Simulation summary

compound & space group & theory & result \\
\hline
InNb$_{2}$O$_{6}$ & C2/m, no. 12 & r2SCAN meta-GGA & elastic constant (C44) 45.5 GPa; elastic constant (C55) 68.2 GPa; elastic constant (C66) 41.8 GPa; elastic constant (C15) 18.4 GPa; elastic constant (C25) -5.5 GPa; elastic constant (C35) 6.4 GPa \\
Na$_{2}$CdGe$_{2}$S$_{6}$ & Cc, no. 9 & r2SCAN meta-GGA & elastic constant (C46) 2.6 GPa \\
sodium cobalt phosphate & P2$_{1}$/c, no. 14 & r2SCAN+U & elastic constant (C44) 27.1 GPa; elastic constant (C55) 23.8 GPa; elastic constant (C66) 15.7 GPa; elastic constant (C15) -2.8 GPa; elastic constant (C25) 3.6 GPa; elastic constant (C35) 0.6 GPa \\
Cs$_{3}$VO$_{3}$Se & P2$_{1}$/m, no. 11 & r2SCAN+rVV10 & elastic constant (C11) 33.4 GPa; elastic constant (C12) 13.7 GPa; elastic constant (C13) 19.4 GPa; elastic constant (C22) 49.1 GPa; elastic constant (C23) 19.4 GPa; elastic constant (C33) 55.0 GPa \\
Ga$_{4}$CO$_{4}$ & Cmc2$_{1}$, no. 36 & r2SCAN meta-GGA & elastic constant (C44) 75.6 GPa; elastic constant (C55) 66.4 GPa; elastic constant (C66) 55.0 GPa \\
LaAuSe & P4/nmm & r2SCAN+rVV10 & elastic constant (C11) 105 GPa; elastic constant (C12) 59.6 GPa; elastic constant (C13) 61.3 GPa; elastic constant (C33) 115 GPa; elastic constant (C44) 11.1 GPa; elastic constant (C66) 38.4 GPa \\
Bi2CoMnO6 & C2/c & r2SCAN+U & elastic constant (C44) 65.9 GPa; elastic constant (C55) 59.8 GPa; elastic constant (C66) 63.9 GPa; elastic constant (C15) 10.1 GPa; elastic constant (C25) 4.3 GPa; elastic constant (C35) -6.6 GPa \\
lanthanum niobate & P2/c, no. 13 & r2SCAN meta-GGA & elastic constant (C11) 262 GPa; elastic constant (C12) 98.7 GPa; elastic constant (C13) 126 GPa; elastic constant (C22) 180 GPa; elastic constant (C23) 95.0 GPa; elastic constant (C33) 241 GPa \\
ZnAlON & Pca2$_{1}$, no. 29 & r2SCAN meta-GGA & elastic constant (C44) 68.0 GPa; elastic constant (C55) 78.1 GPa; elastic constant (C66) 72.7 GPa \\
KNiAl$_{2}$(PO$_{4}$)$_{3}$·2H$_{2}$O & C2/c, no. 15 & r2SCAN+U & elastic constant (C44) 38.3 GPa; elastic constant (C55) 50.9 GPa; elastic constant (C66) 43.5 GPa; elastic constant (C15) -26.6 GPa; elastic constant (C25) 11.8 GPa; elastic constant (C35) -4.8 GPa \\
Y$_{2}$Rh$_{5}$Ga$_{2}$Sb & P4/mbm, no. 127 & r2SCAN meta-GGA & elastic constant (C11) 220 GPa; elastic constant (C12) 116 GPa; elastic constant (C13) 119 GPa; elastic constant (C33) 247 GPa; elastic constant (C44) 58.2 GPa; elastic constant (C66) 79.2 GPa \\
LaY$_{4}$Sb$_{5}$ & Immm, no. 71 & r2SCAN+rVV10 & elastic constant (C11) 113 GPa; elastic constant (C12) 18.1 GPa; elastic constant (C13) 60.1 GPa; elastic constant (C22) 155 GPa; elastic constant (C23) 18.4 GPa; elastic constant (C33) 113 GPa \\
Ag$_{2}$Ge$_{3}$Te$_{4}$ & C2/m, no. 12 & r2SCAN+rVV10 & elastic constant (C46) 23.3 GPa \\
C$_{9}$H$_{8}$CuN$_{4}$O$_{3}$ & P-1, no. 2 & r2SCAN+rVV10 & elastic constant (C44) 15.6 GPa; elastic constant (C55) 7.9 GPa; elastic constant (C66) 9.1 GPa; elastic constant (C14) 0.9 GPa; elastic constant (C15) 0.7 GPa; elastic constant (C16) 1.0 GPa \\
Er2Co2Al & Immm & r2SCAN meta-GGA & elastic constant (C44) 25.3 GPa; elastic constant (C55) 43.1 GPa; elastic constant (C66) 39.5 GPa \\
VWP$_{4}$ & Cm, no. 8 & r2SCAN meta-GGA & elastic constant (C11) 380 GPa; elastic constant (C12) 57.2 GPa; elastic constant (C13) 101 GPa; elastic constant (C22) 291 GPa; elastic constant (C23) 113 GPa; elastic constant (C33) 330 GPa \\
AgCuF3 & P21/c & r2SCAN meta-GGA & elastic constant (C44) 15.2 GPa; elastic constant (C55) 19.4 GPa; elastic constant (C66) 8.9 GPa; elastic constant (C15) -3.9 GPa; elastic constant (C25) -2.0 GPa; elastic constant (C35) -3.4 GPa \\
PZT 75/25 & Cm, no. 8 & r2SCAN meta-GGA & elastic constant (C11) 183 GPa; elastic constant (C12) 72.2 GPa; elastic constant (C13) 106 GPa; elastic constant (C22) 237 GPa; elastic constant (C23) 99.8 GPa; elastic constant (C33) 160 GPa \\
CaRuO$_{4}$ & P-1, no. 2 & r2SCAN meta-GGA & elastic constant (C24) -12.9 GPa; elastic constant (C25) -6.7 GPa; elastic constant (C26) 12.7 GPa; elastic constant (C34) -6.6 GPa; elastic constant (C35) -17.1 GPa; elastic constant (C36) -6.2 GPa \\
Na$_{2}$Zn$_{2}$(C$_{2}$O$_{4}$)$_{3}$·2H$_{2}$O & P2$_{1}$/c, no. 14 & r2SCAN+rVV10 & elastic constant (C11) 106 GPa; elastic constant (C12) 38.7 GPa; elastic constant (C13) 20.0 GPa; elastic constant (C22) 70.8 GPa; elastic constant (C23) 24.8 GPa; elastic constant (C33) 31.7 GPa \\
YZrZn$_{3}$ & Cmcm, no. 63 & r2SCAN meta-GGA & elastic constant (C11) 115 GPa; elastic constant (C12) 58.2 GPa; elastic constant (C13) 65.9 GPa; elastic constant (C22) 167 GPa; elastic constant (C23) 55.4 GPa; elastic constant (C33) 169 GPa \\
NiV$_{3}$O$_{8}$ & P1, no. 1 & r2SCAN+U & elastic constant (C24) -1.2 GPa; elastic constant (C25) -1.4 GPa; elastic constant (C26) 7.2 GPa; elastic constant (C34) -12.9 GPa; elastic constant (C35) 6.5 GPa; elastic constant (C36) 5.5 GPa \\
NbV$_{3}$Ga$_{2}$C$_{2}$ & P3m1, no. 156 & r2SCAN meta-GGA & elastic constant (C11) 334 GPa; elastic constant (C12) 83.0 GPa; elastic constant (C13) 132 GPa; elastic constant (C33) 311 GPa; elastic constant (C44) 146 GPa; elastic constant (C14) -3.8 GPa \\
Sr3V2O8 & R-3m & r2SCAN meta-GGA & elastic constant (C11) 127 GPa; elastic constant (C12) 54.3 GPa; elastic constant (C13) 67.9 GPa; elastic constant (C33) 215 GPa; elastic constant (C44) 34.7 GPa; elastic constant (C14) -3.0 GPa \\
Ge$_{2}$MoF$_{8}$ & P-1, no. 2 & r2SCAN+U+rVV10 & elastic constant (C45) -3.0 GPa; elastic constant (C46) 5.8 GPa; elastic constant (C56) 0.0 GPa \\
lithium hydroxide chloride & Pnma, no. 62 & r2SCAN meta-GGA & elastic constant (C44) 11.6 GPa; elastic constant (C55) 9.6 GPa; elastic constant (C66) 8.7 GPa \\
LaZr$_{9}$O$_{20}$ & P1, no. 1 & r2SCAN meta-GGA & elastic constant (C44) 49.4 GPa; elastic constant (C55) 98.4 GPa; elastic constant (C66) 93.8 GPa; elastic constant (C14) 15.4 GPa; elastic constant (C15) 5.6 GPa; elastic constant (C16) 15.2 GPa \\
SrCu$_{5}$Al$_{7}$ & Imm2, no. 44 & r2SCAN meta-GGA & elastic constant (C11) 193 GPa; elastic constant (C12) 59.0 GPa; elastic constant (C13) 51.6 GPa; elastic constant (C22) 218 GPa; elastic constant (C23) 33.7 GPa; elastic constant (C33) 231 GPa \\
Tl2CO3 & C2/m & r2SCAN+rVV10 & elastic constant (C11) 37.0 GPa; elastic constant (C12) 16.4 GPa; elastic constant (C13) 18.7 GPa; elastic constant (C22) 53.8 GPa; elastic constant (C23) 11.7 GPa; elastic constant (C33) 43.7 GPa \\
CaPt2Au4 & I4/mmm & r2SCAN meta-GGA & elastic constant (C11) 184 GPa; elastic constant (C12) 145 GPa; elastic constant (C13) 105 GPa; elastic constant (C33) 227 GPa; elastic constant (C44) 29.8 GPa; elastic constant (C66) 64.5 GPa \\
TaFeRhZn & F-43m, no. 216 & r2SCAN meta-GGA & elastic constant (C11) 172 GPa; elastic constant (C12) 96.7 GPa; elastic constant (C44) 114 GPa \\
GaSiP$_{3}$ & Pnma, no. 62 & r2SCAN meta-GGA & elastic constant (C11) 179 GPa; elastic constant (C12) 47.6 GPa; elastic constant (C13) 57.8 GPa; elastic constant (C22) 195 GPa; elastic constant (C23) 30.6 GPa; elastic constant (C33) 106 GPa \\